{"compound": "aqueous-phase [Ca(C2H4NO2)(OH)(H2O)5]", "system": "capped trigonal prismatic, singlet, ligand bound by 1 carboxyl O; ligand, in any protonation state: glycinate", "method": "ωB97M-V/SMD//B3LYP-D4 with 12 explicit outer waters", "intrinsic atomic orbital charge summed over the explicit outer waters [e]": -0.16}
{"compound": "[B(C6H5O7)(OH)]⁻ dissolved in water", "system": "tetrahedral, singlet, ligand bound by 1 alcohol O and 2 carboxyl O, protonated at carboxyl O; ligand, in any protonation state: citrate", "method": "ωB97M-V/SMD//B3LYP-D4 with 12 explicit outer waters", "intrinsic atomic orbital charge summed over the explicit outer waters [e]": -0.19}
{"compound": "[Ru(C10H12N2O8)(OH)]²⁻ dianion in the aqueous phase", "system": "octahedral, doublet, ligand bound by 2 amine N and 3 carboxyl O; ligand, in any protonation state: ethylenediaminetetraacetate", "method": "ωB97M-V/SMD//B3LYP-D4 with 12 explicit outer waters", "intrinsic atomic orbital charge summed over the explicit outer waters [e]": -0.70}
{"compound": "aqueous [Ce(NO3)(OH)(H2O)6]²⁺", "system": "capped square antiprismatic, singlet, ligand bound by 2 O; ligand, in any protonation state: nitrate", "method": "ωB97M-V/SMD//B3LYP-D4 with 12 explicit outer waters", "intrinsic atomic orbital charge summed over the explicit outer waters [e]": 0.61}
{"compound": "[RhCl(OH)(H2O)4]+ in aqueous media", "system": "octahedral, singlet", "method": "ωB97M-V/SMD//B3LYP-D4 with 12 explicit outer waters", "intrinsic atomic orbital charge summed over the explicit outer waters [e]": 0.40}
{"compound": "[Fe(C4H2O4)(H2O)4]+ in aqueous media", "system": "octahedral, sextet, ligand bound by 2 carboxyl O; ligand, in any protonation state: maleate", "method": "ωB97M-V/SMD//B3LYP-D4 with 12 explicit outer waters", "intrinsic atomic orbital charge summed over the explicit outer waters [e]": 0.43}
{"compound": "[La(C2H4NO2)2(H2O)5]+ in aqueous media", "system": "capped square antiprismatic, singlet, ligand bound by 2 amine N and 2 carboxyl O; ligand, in any protonation state: glycinate", "method": "ωB97M-V/SMD//B3LYP-D4 with 12 explicit outer waters", "intrinsic atomic orbital charge summed over the explicit outer waters [e]": 0.02}
{"compound": "[Ce(C6H6O7)(H2O)5]²⁺(aq)", "system": "square antiprismatic, singlet, ligand bound by 1 alcohol O and 2 carboxyl O, protonated at carboxyl O ×2; ligand, in any protonation state: citrate", "method": "ωB97M-V/SMD//B3LYP-D4 with 12 explicit outer waters", "intrinsic atomic orbital charge summed over the explicit outer waters [e]": 0.54}
{"compound": "aqueous-phase [MoO(H2PO4)(OH)2(H2O)2]", "system": "octahedral, doublet, ligand bound by 1 phosphoryl O, protonated at phosphoryl O ×2; ligand, in any protonation state: phosphate", "method": "ωB97M-V/SMD//B3LYP-D4 with 12 explicit outer waters", "intrinsic atomic orbital charge summed over the explicit outer waters [e]": 0.19}
{"compound": "[Cu(C6H5N3)2(H2O)4]²⁺(aq)", "system": "octahedral, doublet, ligand bound by 2 ring N, protonated at ring N ×2; ligand, in any protonation state: benzotriazole", "method": "ωB97M-V/SMD//B3LYP-D4 with 12 explicit outer waters", "intrinsic atomic orbital charge summed over the explicit outer waters [e]": 0.41}
{"compound": "[Sn(C2H7O7P2)(H2O)3]+ in aqueous media", "system": "seesaw, singlet, ligand bound by 1 phosphoryl O, protonated at alcohol O and phosphoryl O ×3; ligand, in any protonation state: 1-hydroxyethane-1,1-diphosphonate", "method": "ωB97M-V/SMD//B3LYP-D4 with 12 explicit outer waters", "intrinsic atomic orbital charge summed over the explicit outer waters [e]": 0.36}
{"compound": "[Rh(C3H2O4)(H2O)4]+ in aqueous media", "system": "octahedral, singlet, ligand bound by 2 carboxyl O; ligand, in any protonation state: malonate", "method": "ωB97M-V/SMD//B3LYP-D4 with 12 explicit outer waters", "intrinsic atomic orbital charge summed over the explicit outer waters [e]": 0.52}
{"compound": "aqueous [Ta(C6H5O3)(OH)4]", "system": "octahedral, singlet, ligand bound by 1 carbonyl O and 1 phenolic O; ligand, in any protonation state: maltolate", "method": "ωB97M-V/SMD//B3LYP-D4 with 12 explicit outer waters", "intrinsic atomic orbital charge summed over the explicit outer waters [e]": -0.07}
{"compound": "aqueous [Co(C7H6N2)(OH)(H2O)3]⁺", "system": "trigonal bipyramidal, quartet, ligand bound by 1 ring N, protonated at ring N; ligand, in any protonation state: benzimidazole", "method": "ωB97M-V/SMD//B3LYP-D4 with 12 explicit outer waters", "intrinsic atomic orbital charge summed over the explicit outer waters [e]": 0.16}
{"compound": "[Fe(CN)2(H2O)4]+ in aqueous media", "system": "octahedral, doublet, ligand bound by 2 C; ligand, in any protonation state: cyanide", "method": "ωB97M-V/SMD//B3LYP-D4 with 12 explicit outer waters", "intrinsic atomic orbital charge summed over the explicit outer waters [e]": 0.61}
{"compound": "aqueous [Fe(C2O4)2(H2O)2]²⁻", "system": "octahedral, quintet, ligand bound by 4 carboxyl O; ligand, in any protonation state: oxalate", "method": "ωB97M-V/SMD//B3LYP-D4 with 12 explicit outer waters", "intrinsic atomic orbital charge summed over the explicit outer waters [e]": -0.37}
{"compound": "aqueous [Y(C2H6O7P2)(H2O)6]⁺", "system": "square antiprismatic, singlet, ligand bound by 2 phosphoryl O, protonated at alcohol O and phosphoryl O ×2; ligand, in any protonation state: 1-hydroxyethane-1,1-diphosphonate", "method": "ωB97M-V/SMD//B3LYP-D4 with 12 explicit outer waters", "intrinsic atomic orbital charge summed over the explicit outer waters [e]": 0.33}
{"compound": "[Sc(C4H5O6)(H2O)6]²⁺(aq)", "system": "dodecahedral, singlet, ligand bound by 1 alcohol OH and 1 carboxyl O, protonated at alcohol O, carboxyl O and coordinated alcohol O; ligand, in any protonation state: L-tartrate", "method": "ωB97M-V/SMD//B3LYP-D4 with 12 explicit outer waters", "intrinsic atomic orbital charge summed over the explicit outer waters [e]": 0.65}
{"compound": "[Au(NO3)(OH)(H2O)2]+ in aqueous media", "system": "square planar, singlet, ligand bound by 1 O; ligand, in any protonation state: nitrate", "method": "ωB97M-V/SMD//B3LYP-D4 with 12 explicit outer waters", "intrinsic atomic orbital charge summed over the explicit outer waters [e]": 0.44}
{"compound": "[TaO(C3H2O4)(OH)3]²⁻ dianion in the aqueous phase", "system": "octahedral, singlet, ligand bound by 2 carboxyl O; ligand, in any protonation state: malonate", "method": "ωB97M-V/SMD//B3LYP-D4 with 12 explicit outer waters", "intrinsic atomic orbital charge summed over the explicit outer waters [e]": -0.41}
{"compound": "[Ru(C5H7O2)2(H2O)2]+ in aqueous media", "system": "octahedral, doublet, ligand bound by 4 carbonyl O; ligand, in any protonation state: acetylacetonate", "method": "ωB97M-V/SMD//B3LYP-D4 with 12 explicit outer waters", "intrinsic atomic orbital charge summed over the explicit outer waters [e]": 0.14}
{"compound": "aqueous-phase [Pt(C2H3O2)(OH)3(H2O)2]", "system": "octahedral, singlet, ligand bound by 1 carboxyl O; ligand, in any protonation state: acetate", "method": "ωB97M-V/SMD//B3LYP-D4 with 12 explicit outer waters", "intrinsic atomic orbital charge summed over the explicit outer waters [e]": 0.03}